DFT results

Calculations on the reaction Ru(cyclo[C(CHCH3)CHCHCHCH])(dmpd)* → Ru(dmpd)* + cyclo[C(CHCH3)CHCHCHCH]* on Ru(0001) (dmpd: 2,4-dimethylpentadienyl) with rev-vdW-DF2 (remark: this method puts whole depositions too far uphill) yield a reaction energy (each species adsorbed separately) of -0.33 eV.
Calculations on the step Co(CH₂CHCH₂)* + H* ⟶ CH₃CHCH₂* + Co* on the mixed Co/Si-terminated CoSi(100) slab with optB88-vdW//rev-vdW-DF2 (remark: this method puts whole depositions too far uphill) yield a reaction energy (each species adsorbed separately) of 0.42 eV.
With optB88-vdW//rev-vdW-DF2, we obtain for the reaction Ir(EtCp)(chd)* + O* → Ir(cyclo[C(CHCH3)CHCHCHCH])(chd)* + OH* on Ir(111) (chd: 1,3-cyclohexadiene) (remark: this method puts whole depositions too far uphill) a reaction energy (each species adsorbed separately) of -2.52 eV.
With RPBE//rev-vdW-DF2, we obtain for the reaction of adsorbed acac with adsorbed O to give adsorbed CH₃C(O)CC(CH₃)O and OH on Mo(110) (acac: acetylacetonate) (remark: not checked against measurements) a reaction energy (each species adsorbed separately) of 0.53 eV.
Calculations on dissociation of adsorbed SiCl₃CH₂CHCH₂ into SiCl₂CH₂CHCH₂* and Cl* on Si-terminated NiSi₂(111) with r2SCAN+rVV10//rev-vdW-DF2 (remark: not checked against measurements) yield a reaction energy (each species adsorbed separately) of -0.95 eV.
With RPBE//rev-vdW-DF2, we obtain for CH₂NH₂* dissociation into CH₂* and NH₂* on Co(0001) (remark: not checked against measurements) a reaction energy (each species adsorbed separately) of -0.08 eV.
Calculations on the dissociation of adsorbed CH₃C into adsorbed CH₂C and H on Pt(111) with optB88-vdW//rev-vdW-DF2 (remark: not checked against measurements) yield a reaction energy (each species adsorbed separately) of 0.46 eV.
Calculations on the reaction thiophene → C4H4S* (with its ring open) on clean (110) surface of tungsten (1.13 nm² supercell) with optB88-vdW//r2SCAN+rVV10 (remark: not checked against measurements) yield a reaction energy (from the separated reactants to the adsorbed products) of -3.97 eV.
With rev-vdW-DF2//r2SCAN+rVV10, we obtain for the reaction O-H* + Ru(EtCp)(NC4H4) → O-Ru(NC4H4)* + EtCpH (Ru(EtCp)(NC4H4) = (ethylcyclopentadienyl)(pyrrolyl)ruthenium) on a-Ta₂O₅ (4.7 OH/nm²) (1.27 nm² supercell) (remark: not checked against measurements; one patch of a glass that a learned potential made; the slab has a lower form) a reaction energy (from the separated reactants to the adsorbed products) of -0.28 eV, a reaction energy (from the separated reactants to the separated products) of 1.19 eV and a desorption energy of the gaseous product of 1.47 eV.
Calculations on the reaction O-[C4H12NSi]* + Ru(EtCp)(NC4H4) → O-Ru(NC4H4)* + [C4H12NSi]EtCp (Ru(EtCp)(NC4H4) = (ethylcyclopentadienyl)(pyrrolyl)ruthenium) at a full inhibitor layer of bis(dimethylamino)dimethylsilane (bound by SiMe2(NMe2)2 + H* → SiC4H12N* + C2H7N; 0.7 per nm²) on SiOCH, modeled as methylated amorphous SiO₂ with 2.8 Si-CH₃ and 1.4 OH per nm² (1.45 nm² supercell) with r2SCAN+rVV10 (remark: not checked against measurements; one patch of a glass that a learned potential made; the slab may have a lower form) yield a reaction energy (from the separated reactants to the adsorbed products) of 2.73 eV and a reaction energy (from the separated reactants to the separated products) of 3.82 eV.
Calculations on the reaction C (second layer) + Si (top layer) → C (top layer) + Si (second layer) (direct exchange between the top two layers; the two bonded atoms swap places directly, with no adatom or vacancy to help) on H-covered Si(001)-2×1 (2.36 nm² cell) with HSE06-D3(BJ)//r2SCAN+rVV10 (remark: not checked against measurements) yield a reaction energy of -0.50 eV.
Calculations on the reaction [C2F3O2]* + HfCl4 → Cl* + [C2F3O2]HfCl3* at a full inhibitor layer of CF3COOH (bound by CF3COOH → C2O2F3* + ½ H2; 6.1 per nm²) on bare Cu(111) (1.48 nm² cell) with optB88-vdW//r2SCAN+rVV10 (remark: not checked against measurements; a chelated product may be lower) yield a reaction energy (from the separated reactants to the adsorbed products) of -0.33 eV.
With r2SCAN+rVV10//rev-vdW-DF2, we obtain for CoH(PF₂)(PF₃)* → Co(PF₂)(PF₃)* + H* on Al/Co-terminated CoAl(110) (remark: this method puts whole depositions too far uphill; the slab's lower magnetic state isn't used) a reaction energy (each species adsorbed separately) of 0.05 eV.
With r2SCAN+rVV10//rev-vdW-DF2, we obtain for the reaction cyclo[CH2CH2CH2CHCH]* → cyclo[CH2CH2CHCHCH]* + H* on Si-terminated C49-TiSi2(021) (axes a < c < b) (remark: not checked against measurements) a reaction energy (each species adsorbed separately) of 0.39 eV.
With RPBE//rev-vdW-DF2, we obtain for the elementary step SiFN(CH₃)₂* → N(CH₃)₂* + SiF* on NiSi(111) with mixed Ni/Si termination (remark: not checked against measurements; the surface itself rearranges) a reaction energy (each species adsorbed separately) of -0.49 eV.
Calculations on the reaction O-H* + HfCp2Me2 → O-Hf(C5H5)Me2* + CpH (HfCp2Me2 = bis(cyclopentadienyl)dimethylhafnium) at a full inhibitor layer of (dimethylamino)trimethylsilane (bound by SiMe3(NMe2) + H* → SiC3H9* + C2H7N; 2.5 per nm²), less one molecule per cell, on a-HfO₂ (6.7 OH/nm²) (1.19 nm² supercell) with r2SCAN+rVV10 (remark: not checked against measurements; one patch of a glass that a learned potential made) yield a reaction energy (from the separated reactants to the adsorbed products) of -1.09 eV and a reaction energy (from the separated reactants to the separated products) of -0.68 eV.
Calculations on the reaction SiCH2CHCH2* → CH2CHCH2* + Si* on Si-terminated IrSi(011) (axes b < a < c) with r2SCAN+rVV10//rev-vdW-DF2 (remark: not checked against measurements) yield a reaction energy (each species adsorbed separately) of -0.10 eV.
Calculations on the reaction TiCpNCl* → TiNCl* + (Cp)* on N/Ti-terminated TiN(100) with rev-vdW-DF2 (remark: this method puts whole depositions too far uphill) yield a reaction energy (each species adsorbed separately) of 1.34 eV.
With optB88-vdW//rev-vdW-DF2, we obtain for the surface reaction SiCl₂OH(a) → SiClOH(a) + Cl(a) on the Si termination of hexagonal MoSi₂(101̄1) (remark: not checked against measurements) a reaction energy (each species adsorbed separately) of -0.30 eV.
Calculations on the reaction Si-C + H2 → Si-H + H-C of one molecule with one Si-C bond in amorphous SiBCN with 8% H (modelled as Si28B24N54C8H10) (at one 1.9 Å bond picked as typical, with the attacked Si bonded to 2 N and 2 C, and the leaving C to 2 B and 2 Si at angles of 95°, 115° and 130° to the bond) with PBE0-D3(BJ) on r2SCAN+rVV10 geometries (remark: the same calculation in r2SCAN+rVV10 missed its lab check on reaction energies; the glass is a bond-switching model; this glass's gap and easiest reactions may be those of defects) yield a reaction energy (from the free gas and the empty glass, negative if favourable) of 1.24 eV.
Calculations on the reaction Mo(cyclo[CCHCHCHCH])(Cp)* → Mo(Cp)* + cyclo[CCHCHCHCH]* on Si-terminated Mo3Si(110) with RPBE//rev-vdW-DF2 (remark: this method puts whole depositions too far uphill) yield a reaction energy (each species adsorbed separately) of -0.36 eV.
With RPBE//r2SCAN+rVV10, we obtain for the reaction Si3H8(g) + H* → SiH3* + Si2H6(g) (exchange with a surface group; the molecule's Si atom gives one of its own H atoms to the leaving group, and takes the surface's) at a surface Si atom on H-covered Si(001)-2×1, with one P atom just under the site (2.36 nm² cell) (remark: not checked against measurements; other bonds change too) a reaction energy (from the separated reactants to the separated products) of 0.00 eV, a reaction energy (from the separated reactants to the adsorbed products, before desorption) of 0.25 eV and a desorption energy of the gaseous product of -0.25 eV.
Calculations on the reaction NH2* + H* → NH3(g) (recombinative desorption) at two neighbouring top atoms (Al-NH2 and Al-H) on otherwise H-covered AlN(0001) (H on three top atoms in four, 1.00 nm² cell) with rev-vdW-DF2//r2SCAN+rVV10 (remark: not checked against measurements; the surface rearranged as it relaxed) yield a reaction energy (to the separated products) of 3.91 eV.
Calculations on the elementary step Pt(CH₂)(CH₃)* → Pt(CH₃)* + CH₂* on Si-terminated PtSi(011) (b < a < c setting) with rev-vdW-DF2 (remark: this method puts whole depositions too far uphill) yield a reaction energy (each species adsorbed separately) of 0.00 eV.